Computed values

Calculations on tetragonal Ga2ZnGeN4 in P-42m with r2SCAN yield a hydrogenic donor binding energy of 26.1 meV, a donor Bohr radius of 27.5 Å and a static permittivity ε_s in the screened Coulomb potential of a point charge of 10.0.
With r2SCAN+rVV10, we obtain for hexagonal BiMgCs in P63/mmc a volume of 42.4 Å³/atom.